First-principles data

ScInGaAlAs4 in Pm, at 0.5 GPa
functional: PBE0
calculated band gap: 2.07 eV

monoclinic Cu2Ni3Sn2 in C2/m, #12, -0.75% isotropic strain within the (001) plane
functional: DFT-PBEsol
calculated band gap: 0.00 eV

rhombohedral Hf2NbMo3 in R-3m, #166, +2% isotropic strain within the (0001) plane
functional: r2SCAN+SOC
calculated band gap: 0.00 eV

monoclinic Ba2AcLaO4I2 in Cm, #8
functional: HSE03
calculated band gap: 4.37 eV